Calculated properties

With DFT-PBEsol, we obtain for Ti6Ga2O in Fm-3m a bulk modulus of 148 GPa.